DFT results

Formula, Symmetry, Method, Formation energy [eV per atom]
rhombohedral MoBe2B, #166, DFT (PBE), -0.05
orthorhombic Pt3B2, #60, r2SCAN meta-GGA, -0.17
monoclinic KNaCoFe2O5, #4, r2SCAN meta-GGA, -1.61
rhombohedral Mg5Au6Sn9, #160, r2SCAN meta-GGA, -0.34